Computed values

When polar orthorhombic (Pca21) Hf0.5Zr0.5O2 with La on 6.25% of the cation sites and H on 3.12% of the anion sites (stress-free, one quasi-random Hf15Zr15La2O62H2 cell, lowest unconstrained path found for polarization reversal in 32 formula units) is calculated with DFT-LDA (remark: not checked against measurements), the switching barrier is 38.8 meV per formula unit.

We ran a collision-limit estimate on ωB97M-V//PBE0-D3(BJ) on the gas-phase reaction ZrCp(OH)3 → ZrCp(OH)2 + OH (remark: not checked against measurements) and found that its log10 of an upper bound on the high-pressure rate constant in s⁻¹ (200 °C) is -36.4, its log10 of an upper bound on the high-pressure rate constant in s⁻¹ (300 °C) is -27.0 and its log10 of an upper bound on the high-pressure rate constant in s⁻¹ (400 °C) is -20.5.

We ran HSE06 ΔSCF on r2SCAN+rVV10 geometries on a surface O atom (bonded to H and Si, and to In of the adsorbate; donating an H bond to O; 0.1 Å below the adsorbate-free surface's top heavy atom) beside intact adsorbed InBr3 on (101) surface of α-cristobalite SiO2 with a single-silanol density of 4.9 nm⁻² (areal coverage of 0.61 per square nanometer) (remark: its lab check passed, but had no case like this) and found that its core-level O 1s binding energy (from the vacuum level of the adsorbate-free surface, calibrated to one measured line) is 539.29 eV and its core-level O 1s binding-energy shift (relative to the substrate's own line) is 1.34 eV.

When the gas-phase ligand-exchange reaction Sn(CH3)4 + GeH4 → SnH(CH3)3 + GeH3CH3 is calculated with PBE0-D3(BJ)//ωB97X-D3(BJ) (remark: not checked against measurements), the activation enthalpy at 298 K (from separated reactants, singlet path) is 267.5 kJ/mol.

When gaseous HfCp(NMe2) (name: (cyclopentadienyl)(dimethylamido)hafnium) is calculated with G0W0@ωB97X-D3(BJ)//ωB97X-D3(BJ) (remark: not checked against measurements; spin-contaminated), the binding energy of occupied level 7 (counted from the highest, with levels of like energy grouped) is 13.5 eV, the binding energy of occupied level 8 (counted from the highest, with levels of like energy grouped) is 13.8 eV, the binding energy of occupied level 9 (counted from the highest, with levels of like energy grouped) is 14.7 eV, the binding energy of occupied level 10 (counted from the highest, with levels of like energy grouped) is 15.3 eV, the binding energy of occupied level 11 (counted from the highest, with levels of like energy grouped) is 17.6 eV and the binding energy of occupied level 12 (counted from the highest, with levels of like energy grouped) is 18.0 eV.

When C on Ga's site near the interface of Al2O3 on cation-terminated In0.5Ga0.5As(001) (2.9 Å into the In0.5Ga0.5As from interface 1, the upper cation-terminated (001) face of In0.5Ga0.5As against Al2O3) is calculated with TASK (remark: one site in one model; a metastable level in HSE06; includes a wider rearrangement of the stack; the defect moves or rebonds away from this site; the same calculation in HSE06 missed its lab check), the transition level above valence band of In0.5Ga0.5As (+1/0) is 0.41 eV.

When the reaction Fe* + F* + Hhfac(g) → Fe(hfac)* + HF(g) at a top Fe atom (originally bonded to 5 F) on FeF3(01-12) surface at its five-coordinated site (1.33 nm² supercell) is calculated with ωB97M-V//r2SCAN+rVV10 (remark: not checked against measurements), the reaction energy of the ligand's uptake is -0.90 eV.

We ran HSE06 ΔSCF on r2SCAN+rVV10 geometries on an S atom (bonded to H and C, and to Ti of the surface; donating an H bond to O) of intact adsorbed BuSH on TiO2(101) (anatase, clean surface) (areal coverage of 0.86 per square nanometer) (remark: its lab check passed, but had no case like this) and found that its core-level S 2p3/2 binding energy (from the vacuum level of the adsorbate-free surface, calibrated to one measured line) is 168.97 eV.

When an O atom (bonded to 3 In; 3.08 Å from the defect) at an O vacancy with one H 2.1 Å away (charge -1; as H on metal; the missing O was bonded to 3 In; the metals nearest to the vacant site are In at 1.7 Å, In at 1.8 Å, In at 2.2 Å, In at 3.6 Å and In at 3.9 Å) in non-crystalline In-Zn oxide of metal composition In:Zn = 5:1 is calculated with LAK on r2SCAN geometries (remark: such values missed their lab check; a learned potential made the glass; the structure isn't a minimum in HSE06; metals trap two of the electrons, and in HSE06 such forms are almost never as stable as charge +1), the quadrupole coupling C_Q of ¹⁷O is 5.46 MHz.

We ran binary-encounter-Bethe (BEB) theory on G0W0 levels//ωB97X-D3(BJ) on gaseous As(OEt)2 (name: diethoxoarsenic) (remark: not checked against measurements) and found that its electron-impact ionization rate coefficient (Maxwellian electrons, kT = 2 eV) is 5.4e-16 m³/s, its electron-impact ionization rate coefficient (Maxwellian electrons, kT = 3 eV) is 3.9e-15 m³/s, its electron-impact ionization rate coefficient (Maxwellian electrons, kT = 5 eV) is 2.5e-14 m³/s and its electron-impact ionization rate coefficient (Maxwellian electrons, kT = 10 eV) is 1.3e-13 m³/s.

When Br_O in tetragonal barium titanate (P4mm) (substitutional site 1b, coordination number 2 with Ti ligands, mean bond length at the site 2.05 Å) is calculated with HSE (remark: the perfect host is probably unstable at 0 K; this method missed its lab check on levels), the emission width at 300 K (hole capture at charge 0) is 0.60 eV.

We ran rev-vdW-DF2 on C2H5 on the Al-terminated (110) surface of D0₂₃ ZrAl3 (remark: this method missed its lab check) and found that its formation energy (against CH4(g) and H2(g)) is 0.95 eV.

When a 4-atom In cluster on clean beta-phase Si3N4(0001) (unreacted adsorbed state) is calculated with rev-vdW-DF2 (remark: the same calculation in r2SCAN+rVV10 missed its lab check; the surface is metastable, as it has a lower form), the energy of the heaped or upright form less the flat-lying form is 0.76 eV.

When Ni2Al3 (P-3m1) (D5_13, tensile loading in the [2-1-10] direction under uniaxial stress) is calculated with r²SCAN, the transverse strain (perpendicular to the load and to [01-10], at 15% tensile strain) is -1.7 %.

When SiH4 adsorbed on the mixed cobalt/silicon-terminated (100) face of CoSi already covered with 3.4 CH2CHCH2 species per square nanometer (supercell area of 1.17 nm²) is calculated with r2SCAN+rVV10//rev-vdW-DF2 (remark: the same calculation in rev-vdW-DF2 missed its lab check on clean surfaces; the layer rearranges into a higher form than its reference, and a lower one may exist; it may split as it lands; the slab's lower magnetic state isn't used), the adsorption energy (negative if bound) is -1.04 eV and the change in adsorption energy from the clean surface (positive if weaker) is 0.28 eV.

When the reaction GeH4(g) → GeH3* + H* (dissociative adsorption; GeH3 goes to the B atom and H to the Ge atom) at the two atoms of one dimer (bare Ge and bare B) on unpassivated, adsorbate-free Ge(001) surface, 2×1 (2.56 nm² supercell) is calculated with transition-state theory on rev-vdW-DF2//r2SCAN+rVV10 (remark: r2SCAN+rVV10 missed its lab check on barriers; a barrierless path may exist; one fragment hasn't reached its own site; the saddle may be that of another motion), the log10 of the rate of crossing the barrier in s⁻¹ (from the gas at 1 Torr, per free site, 300 °C) is 4.6, the log10 of the rate of crossing the barrier in s⁻¹ (from the gas at 1 Torr, per free site, 400 °C) is 4.6, the log10 of the rate of crossing the barrier in s⁻¹ (from the gas at 1 Torr, per free site, 500 °C) is 4.6, the log10 of the rate constant of crossing the barrier in s⁻¹ (from the adsorbed state, 300 °C) is 11.3, the log10 of the rate constant of crossing the barrier in s⁻¹ (from the adsorbed state, 400 °C) is 11.5 and the log10 of the rate constant of crossing the barrier in s⁻¹ (from the adsorbed state, 500 °C) is 11.7.

We ran ωB97M-V/SMD//B3LYP-D4 on the aqueous oxidation of the Si-H bond of Si(SiH3)(CH3)(OH)-H (a cluster model of silicon with carbon) by peracetic acid (3 additional explicit water molecules, 1 M etchant, stepwise oxidation) (remark: this method missed its lab check) and found that its electronic energy of the first intermediate relative to the separated reactants (adduct) is 25.1 kJ/mol, its electronic energy of the second transition state relative to the separated reactants (2 H transfers) is 26.1 kJ/mol, its electronic energy of the second intermediate relative to the separated reactants (adduct) is -10.6 kJ/mol and its electronic energy of the third transition state relative to the separated reactants (H-O forms, Si-H breaks, O-O breaks and H transfer) is 48.3 kJ/mol.

When a Ga atom (bonded to 5 O; 3.46 Å from the defect) at an O vacancy with one H 3.2 Å away (charge -1; as H on metal; the missing O was bonded to 4 In; the metals nearest to the vacant site are In at 1.8 Å, In at 1.8 Å, In at 2.4 Å, In at 3.8 Å and In at 3.8 Å) in amorphous In-Ga oxide (In:Ga = 3:1) is calculated with LAK on r2SCAN geometries (remark: such values missed their lab check; a learned potential made the glass; metals trap two of the electrons, and in HSE06 such forms are almost never as stable as charge +1), the quadrupole coupling C_Q of ⁷¹Ga is 20.4 MHz.

We ran r2SCAN+rVV10 on rev-vdW-DF2 geometries on an ordered monolayer of the phosphonic acid C11H25O3P (R-PO(OH)2 → RPO3H* + ½ H2, R = undecyl) on pristine Ta(110) (Γ = 5.21 molecules nm⁻², 2/cell) (remark: this kind of calculation missed its lab check; such changes were mostly too negative) and found that its change in work function on coating is -2.99 eV.

We ran r2SCAN+rVV10 on a 3-atom Sb cluster on bare TiC(100) (lowest flat-lying form) and found that its shortest Sb-Sb distance within the cluster is 2.99 Å, its shortest distance to a surface C atom is 2.15 Å, its net Bader charge on the cluster is 0.42 e, its net Hirshfeld spin moment on the cluster is 0.0 μB and its adhesion energy against the free cluster frozen in this shape (positive if bound) is 6.20 eV.

When the cleavage of the Si–O bond by H3PO4 in water for the Si(OSiH3)F2-OSiH3 cluster model of SiO2 (extra explicit waters: 2, etchant: 1 M, mechanism: associative) is calculated with ωB97M-V/C-PCM//B3LYP-D4 (remark: this method missed its lab check; in ωB97M-V/SMD it lies below a neighboring minimum, so is no barrier from that side), the Gibbs energy of the first transition state relative to the separated reactants (Si-O forms, 25 °C) is 31.1 kJ/mol and the Gibbs energy of the second transition state relative to the separated reactants (H transfer, 25 °C) is 57.5 kJ/mol.

We ran DD-RSH-CAM on Ta_Al in ordered Ga0.875Al0.125As (F-43m) (alloy with an ordered atomic arrangement) (remark: spin-orbit coupling matters here, and is left out; less sure for a partly filled d or f shell) and found that its transition level above valence band (+1/0) is 0.62 eV and its transition level below conduction band (+1/0) is 1.08 eV.

We ran r²SCAN on substitutional Sb on the Al site at the Al-core 30° Shockley partial in aluminum antimonide (AlSb) (F-43m) (Burgers vector 1/6⟨112⟩, line along ⟨110⟩, glide plane (111), core structure: glide set, with its core atoms paired along the line, one defect per 17.5 Å of line) (remark: this method missed its lab check in Si; includes the potential of a charged line, which depends on the cell) and found that its binding energy to the dislocation (positive if they attract, Fermi level 0.14 eV above the valence band) is 1.45 eV and its binding energy to the dislocation (positive if they attract, Fermi level 1 eV above the valence band) is 0.83 eV.

When Ag on Zn's site next to Na on Zn's site in wurtzite ZnO (P63mc) (charge 0, spin 1, about Cs symmetry, nucleus: O with 3 Zn at 1.99 to 2.02 Å and 1 Ag at 2.10 Å, 2.1 Å from the atom with the most spin, mean of 2 alike) is calculated with r2SCAN on HSE06 geometries (remark: in a test radical the isotropic part was over 25% off the all-electron value), the isotropic ¹⁷O hyperfine coupling a is -25.8 MHz and the axial ¹⁷O hyperfine coupling b (A∥ = a + 2b) is -19.4 MHz.

We ran PBEsol on HSE06 geometries on Cr_Mg in rock-salt magnesium oxide (charge: +1 e, spin state: S = 3/2, approximate point group: m-3m (O_h)) and found that its net spin on all the Cr atoms is 2.76 electrons, its net spin on all the Mg atoms is 0.03 electrons and its net spin on all the O atoms is 0.22 electrons.

When a C atom (bonded to 3 H and Al; one of 2 alike) of intact adsorbed AlMe3 on fluorinated monoclinic HfO2(-111) with a surface F density of 18.3 × 10¹⁴ cm⁻² (areal coverage of 0.76 per square nanometer) is calculated with HSE06 ΔSCF on r2SCAN+rVV10 geometries (remark: its lab check passed, but had no case like this; the surface is metastable, as it has a lower form; partly dissociated, with a bond stretched by over 18%; at best metastable, as a reacted form is lower; a bond of the surface opens), the core-level C 1s binding energy (from the vacuum level of the adsorbate-free surface, calibrated to one measured line) is 289.74 eV.

We ran r²SCAN on a Zn atom (bonded to 4 O; to 5 O without the defect; 2.89 Å from the defect) at interstitial H (charge -1; as a hydroxyl; nearest metals Ga at 2.5 Å, Ga at 2.5 Å, Ga at 2.7 Å, Ga at 2.9 Å and Zn at 2.9 Å) in a-InGaZnO (In:Ga:Zn = 1:4:1) (remark: such values missed their lab check; a learned potential made the glass; metals trap two of the electrons, and in HSE06 such forms are almost never as stable as charge +1; includes a lasting rearrangement of the glass) and found that its quadrupole coupling C_Q of ⁶⁷Zn is -16.7 MHz and its field-gradient asymmetry η is 0.68.

When Os on In's site in bixbyite In2O3 (Ia-3) (on the In site with 6 O neighbours at a mean 2.18 Å, net spin 3 μB at charge +2 and 2 μB at charge +1) is calculated with DD-r2SCAN (remark: the host also self-traps holes; such values missed their lab check), the emission width at 0 K (hole capture at charge +1) is 0.48 eV.

When a surface Si atom (bonded to 3 Si, and to Ru of the adsorbate; 2.6 Å below the adsorbate-free surface's top heavy atom) beside reacted RuO4 (split into O2Ru (on Si) and 2 × O (on Si)) on F-terminated Si(100)-(2×1) (one F per dimer atom) (areal coverage of 0.85 per square nanometer) is calculated with r2SCAN+rVV10 (remark: other products may be lower), the shortest bond length Si-Si is 2.35 Å, the longest bond length Si-Si is 2.41 Å and the bond length Si-Ru (to the adsorbate) is 2.41 Å.

We ran rev-vdW-DF2 on Ti at the Mo site of a free-standing 2H-phase Janus MoSSe monolayer (remark: such values missed their lab check) and found that its transition level above valence band (+1/0) is -0.20 eV, its transition level below conduction band (+1/0) is 1.82 eV, its transition level relative to the vacuum level (+1/0) is -6.06 eV, its transition level above valence band (0/-1) is 0.64 eV, its transition level below conduction band (0/-1) is 0.97 eV and its transition level relative to the vacuum level (0/-1) is -5.22 eV.

We ran rev-vdW-DF2 on an ordered monolayer of the carboxylic acid C9H18O2 (R-COOH → RCOO* + ½ H2, R = octyl) on bare β-Mo2N(001) (remark: not checked against measurements; r2SCAN+rVV10's magnetism here may be an artefact; the uncoated surface has a lower, rebuilt form; a small difference, which magnifies errors) and found that its reaction energy per added molecule (on going from 3.69 to 5.54 per nm², negative if favourable) is -3.2 eV.

We ran HSE06 on r2SCAN geometries on an O atom (bonded to 2 Ga and 1 Zn; 2.87 Å from the defect) at interstitial H (charge -1; as H on metal; nearest metals Zn at 1.7 Å, Zn at 1.7 Å, Ga at 2.5 Å, Ga at 3.1 Å and Ga at 3.3 Å) in amorphous Ga-Zn oxide (Ga:Zn = 2:1) (remark: such values missed their lab check; a learned potential made the glass; usually not the lowest form at this charge; includes a lasting rearrangement of the glass) and found that its quadrupole coupling C_Q of ¹⁷O is 6.29 MHz.